Computed values

compound; space group; system; theory; remark; result
RhNi3(001) surface; Pmmn; 8.8 Å film; r2SCAN meta-GGA; -; "D(E) averaged from about 0.2 eV below to about 0.2 eV above E_F 1.176 states/eV per atom; spin polarization near the Fermi level -69.82 %; largest atomic spin magnetic moment 1.068 μ_B"
211 MAX phase Nb2AlC; -; substitutional Cr impurity at the Al site, 1 in 8; HSE06 hybrid DFT; -; "D(E) averaged from about 0.4 eV below to about 0.4 eV above E_F 0.323 states/eV per atom; spin polarization near the Fermi level 5.63 %; total spin magnetic moment of the cell 3.315 μ_B; largest atomic spin magnetic moment 3.897 μ_B"
Sc4BiAsSe2; P2/m; neutral Sc vacancy (next to 1 As, 2 Bi and 3 Se), 32-atom cell; DFT-LDA; -; D(E) averaged from about 0.4 eV below to about 0.4 eV above E_F 0.403 states/eV per atom
BaRh2Sb; R-3m; substitutional Pb impurity at the Sb site, 1 in 8; r2SCAN meta-GGA; -; "lattice constant a 4.533 Å; c 16.79 Å; average nearest-neighbor distance at the 6-coordinate dopant site 2.696 Å; relative change in volume per atom 0.661 %"
Ta3WMo(010) surface; C2/m; 6.8 Å film; HSE06 hybrid DFT; -; calculated electronic band gap 0.00 eV
YCu2Ga2(100) surface; P4/nmm; 6.1 Å film; HSE06 hybrid DFT; -; work function 3.89 eV
Ti5TaC5; P-1; neutral C vacancy (site 2 of 3), 33-atom cell, from the pure elements; r2SCAN meta-GGA; -; E_form 2.38 eV
Fe3Pt2; I4/mmm; -; TM; doubtful: it includes the strain energy of another functional's geometry; E_f -0.13 eV/atom
La10In3Sb3; P-62m; neutral native In interstitial, 32-atom cell, from the pure elements; r2SCAN+rVV10; -; E_form -1.16 eV
scheelite LuNbO4(001) surface; I41/a; 5.4 Å film; HSE06 hybrid DFT; -; E_surf 0.84 J/m^2
ZrAuAl2; Cmcm; -; DFT (PBEsol); -; E_f -0.57 eV/atom
Ag4Al; I4/m; -; SevenNet-l3i5 (machine-learned potential); -; "Voigt–Reuss–Hill shear modulus 14.69 GPa; VRH Young's modulus 41.83 GPa; second-order elastic constant C11 108.2 GPa; second-order elastic constant C12 81.75 GPa; second-order elastic constant C13 84.92 GPa; second-order elastic constant C33 101.1 GPa"
ScHfTe4; P2/m; substitutional Ti impurity at the Hf site, 1 in 4; r2SCAN+D3(BJ); -; "lattice constant a 6.621 Å; lattice parameter b 3.946 Å; c 6.865 Å; average nearest-neighbor distance at the 6-coordinate dopant site 2.784 Å; relative change in volume per atom -1.397 %"
TcP3(010) surface; Pnma; 7.7 Å film; HISS; doubtful: it includes the strain energy of another functional's geometry; E_surf 1.88 J/m^2
Ni4ZnO8; R-3m; substitutional Co impurity at the Ni site (site 1 of 2), 1 in 8; DFT (PBEsol); not the ground state; "D(E) averaged from about 0.4 eV below to about 0.4 eV above E_F 0.560 states/eV per atom; spin polarization near the Fermi level 10.28 %; total spin magnetic moment of the cell 2.011 μ_B; largest atomic spin magnetic moment 1.448 μ_B"
Pt5Al; P4/mmm; -; mBEEF; -; D(E) averaged from about 0.2 eV below to about 0.2 eV above E_F 1.091 states/eV per atom
GaTe; R-3m; free-standing 2D crystal, 2 layers; HSE06+D3; -; cleaving energy 0.19 J/m^2
TaMo2CN2; P-6m2; neutral Ta vacancy, 24-atom cell; DFT (PBEsol); -; D(E) averaged from about 0.4 eV below to about 0.4 eV above E_F 0.313 states/eV per atom
BaIrGa2; R-3m; -; DFT (PBEsol); -; E_f -0.49 eV/atom
Pd7GaAs2; I4/mmm; -; TM; -; D(E) averaged from about 0.2 eV below to about 0.2 eV above E_F 0.361 states/eV per atom
LaSc2NO2; P-3m1; neutral C interstitial, 54-atom cell; DFT-LDA; -; D(E) averaged from about 0.4 eV below to about 0.4 eV above E_F 0.217 states/eV per atom
Ca2IrNi4Sb3; C222; substitutional Ag impurity at the Ni site (site 3 of 3), 1 in 12; SCAN+rVV10; doubtful: it includes the strain energy of another functional's geometry; energy of substitution 0.83 eV
CsK2OsO4; I-4m2; -; MACE-MPA-0 (machine-learned potential); -; E_f -1.49 eV/atom
Y5CuGa4; P4/mmm; (101) surface, 13.7 Å film; r2SCAN meta-GGA; -; E_surf 1.34 J/m^2